Computed values

Boltzmann transport at a constant relaxation time (r²SCAN's bands fitted to HSE06's, with spin-orbit coupling) gives HgBeTe2 (I-42d) (temperature: 300, bands: hse06, doping: 18) a Seebeck coefficient with 10¹⁸ electrons per cm³ at 300 K from the bands alone of -359 μV/K, a conductivity mass with 10¹⁸ electrons per cm³ at 300 K of 0.21 mₑ, a complexity factor with 10¹⁸ electrons per cm³ at 300 K of 2.2, a peak power factor with electrons at 300 K for 10 fs of 15.9 μW/(cm K²), a peak power factor with electrons at 300 K for 10 fs along the best axis of 22.1 μW/(cm K²) and a ratio of the best axis's peak power factor with electrons at 300 K to the worst axis's at that doping of 6.0.